compound  symmetry  case  method  remark  result
In3GeO6  Cmc21, no. 36  -  r2SCAN  -  net magnetic moment μ 0.00 μ_B/atom
SnTe5  P2/m  (10-2) surface  r2SCAN  perhaps lowered by a distortion  surface energy per unit area 0.13 J/m^2